Computed values

With r²SCAN+rVV10, we obtain for NaClO₄·2H₂O (P-1) an average volume per atom of 11 A^3/atom.

With r2SCAN meta-GGA, we obtain for LaPaSi2O8 (I-4m2) an average volume per atom of 13 A^3/atom.